compound, space group, case, functional, remark, result
monoclinic Ag5Cu3, P2/m, -, rMGGAC, "doubtful: the run may have ended in a false, metastable or unconverged electronic or spin state", density of electronic states g(E) within roughly 0.2 eV on either side of the Fermi level 0.303 states/eV per atom
trigonal NbMo2Se2Te4, P3m1, -, rev-vdW-DF2, -, density of electronic states g(E) within roughly 0.2 eV on either side of the Fermi level 0.514 states/eV per atom
L12 PdCu3, Pm-3m, uniaxial strain ∥ [001]: -2%, mBEEF, -, density of electronic states g(E) within roughly 0.2 eV on either side of the Fermi level 0.366 states/eV per atom; mean Fermi speed 7.191 10⁵ m/s
trigonal Ni7Cu2, P-31m, under 8 GPa, r2SCAN, -, density of electronic states g(E) within roughly 0.2 eV on either side of the Fermi level 1.058 states/eV per atom; spin polarisation in the vicinity of the Fermi level -70.37 %; maximum site-projected spin moment 0.686 Bohr magnetons
hexagonal Ni2Ge, P6_3/mmc, -, v2-sregTM, -, density of electronic states g(E) within roughly 0.2 eV on either side of the Fermi level 0.613 states/eV per atom
rhombohedral AgCu2Sn4, R-3m, -, r2SCAN, -, density of electronic states g(E) within roughly 0.2 eV on either side of the Fermi level 0.383 states/eV per atom
tetragonal V2Ir3Zn, P4/mmm, under 3 GPa, vdW-DF2, -, density of electronic states g(E) within roughly 0.2 eV on either side of the Fermi level 1.053 states/eV per atom
orthorhombic ordered SrSn0.75Si0.25, Pmm2, uniaxial strain ∥ [001]: -1.5%, r2SCAN, -, density of electronic states g(E) within roughly 0.2 eV on either side of the Fermi level 0.346 states/eV per atom; elastic strain energy 1.682 meV per atom; uniaxial stress (tension positive) -1.045 GPa
tetragonal YGe2, I4_1/amd, (001) in-plane biaxial strain of +1%, HSE06, -, density of electronic states g(E) within roughly 0.2 eV on either side of the Fermi level 0.281 states/eV per atom; elastic strain energy 2.139 meV per atom; mean in-plane stress σ∥ (positive = tensile) 1.647 GPa
hexagonal TaAg5, P-62m, -, r2SCAN, -, density of electronic states g(E) within roughly 0.2 eV on either side of the Fermi level 0.389 states/eV per atom
orthorhombic IrCuAl2, Cmme, under 6 GPa, HSE12s+SOC, -, density of electronic states g(E) within roughly 0.2 eV on either side of the Fermi level 0.050 states/eV per atom
monoclinic Rb2NbBr2I4, C2/m, uniaxial strain ∥ [100]: +1%, PBEsol, -, density of electronic states g(E) within roughly 0.2 eV on either side of the Fermi level 0.985 states/eV per atom
rhombohedral MoRu, R-3m, -, N12, -, density of electronic states g(E) within roughly 0.2 eV on either side of the Fermi level 1.052 states/eV per atom; mean Fermi speed 5.383 10⁵ m/s
tetragonal La2P, I4/mmm, (001) in-plane biaxial strain of -0.75%, PBEsol, -, density of electronic states g(E) within roughly 0.2 eV on either side of the Fermi level 1.239 states/eV per atom; elastic strain energy 1.288 meV per atom; mean in-plane stress σ∥ (positive = tensile) -0.975 GPa
tetragonal Lu3ZnN, P4/mmm, -, SCAN+rVV10, doubtful: the cell isn't fully relaxed, density of electronic states g(E) within roughly 0.2 eV on either side of the Fermi level 0.820 states/eV per atom
cubic Ru5Ni3, Im-3m, -, AM05, -, density of electronic states g(E) within roughly 0.2 eV on either side of the Fermi level 1.380 states/eV per atom; spin polarisation in the vicinity of the Fermi level 12.07 %; maximum site-projected spin moment 0.280 Bohr magnetons
zeta′-Au5Sn, -, sheared by +3% between the [0001] and [1-100] axes, PBEsol, -, density of electronic states g(E) within roughly 0.2 eV on either side of the Fermi level 0.275 states/eV per atom; stress in shear 1.048 GPa
tetragonal AgCu2Cl4, P-42m, -, r2SCAN, "doubtful: the average over energy may be far from the value at the Fermi level itself, and can even change the other way", density of electronic states g(E) within roughly 0.2 eV on either side of the Fermi level 1.098 states/eV per atom
tetragonal Ag2CuAlTe4, I-4, -, PBEsol, -, density of electronic states g(E) within roughly 0.2 eV on either side of the Fermi level 0.655 states/eV per atom
Hf3Rh4Ni, P4/mmm, -, r2SCAN, "doubtful: the average over energy may be far from the value at the Fermi level itself, and can even change the other way", density of electronic states g(E) within roughly 0.2 eV on either side of the Fermi level 0.381 states/eV per atom
tetragonal CeLaCd3Pb3, P-4m2, (100) in-plane biaxial strain of -1.2%, PBEsol, -, density of electronic states g(E) within roughly 0.2 eV on either side of the Fermi level 1.236 states/eV per atom; elastic strain energy 2.363 meV per atom; mean in-plane stress σ∥ (positive = tensile) -1.183 GPa
tetragonal Lu2BiO2, I4/mmm, -, PBEsol, -, density of electronic states g(E) within roughly 0.2 eV on either side of the Fermi level 0.112 states/eV per atom
rhombohedral Sc2TlSe, R3m, -, rSCAN, -, density of electronic states g(E) within roughly 0.2 eV on either side of the Fermi level 0.634 states/eV per atom; mean Fermi speed 3.511 10⁵ m/s
tetragonal Ba6CdAu, I4/mmm, -, HSE06, -, density of electronic states g(E) within roughly 0.2 eV on either side of the Fermi level 1.075 states/eV per atom
tetragonal Ca2NiAu3Ga4, P-4m2, (100) in-plane biaxial strain of +3.6%, r2SCAN, doubtful, density of electronic states g(E) within roughly 0.2 eV on either side of the Fermi level 0.478 states/eV per atom; elastic strain energy 17.66 meV per atom
tetragonal LaNb2Si2C, P4/mmm, -, vdW-DF-cx, -, density of electronic states g(E) within roughly 0.2 eV on either side of the Fermi level 0.531 states/eV per atom
hexagonal Ru3GaGe2, P6/mmm, -, PBEsol, doubtful, density of electronic states g(E) within roughly 0.2 eV on either side of the Fermi level 1.219 states/eV per atom
monoclinic CoNi2Se4, C2/m, "biaxially strained by +1% in the (010) plane, cell otherwise fixed", vdW-DF-cx, -, density of electronic states g(E) within roughly 0.2 eV on either side of the Fermi level 0.670 states/eV per atom
monoclinic Zr4Ag, C2/m, -, PBEsol, -, density of electronic states g(E) within roughly 0.2 eV on either side of the Fermi level 1.072 states/eV per atom
rhombohedral Hf6CSb, R-3, -, PBEsol, -, density of electronic states g(E) within roughly 0.2 eV on either side of the Fermi level 0.524 states/eV per atom
CaRhCoP2, I-4m2, at 4 GPa, r2SCAN, -, density of electronic states g(E) within roughly 0.2 eV on either side of the Fermi level 0.443 states/eV per atom; spin polarisation in the vicinity of the Fermi level 25.48 %; maximum site-projected spin moment 1.022 Bohr magnetons
Ni3In2Se2, R-3m, +1% uniaxial strain along [1-100], PBEsol, -, density of electronic states g(E) within roughly 0.2 eV on either side of the Fermi level 0.537 states/eV per atom; elastic strain energy 0.413 meV per atom; uniaxial stress (tension positive) 0.826 GPa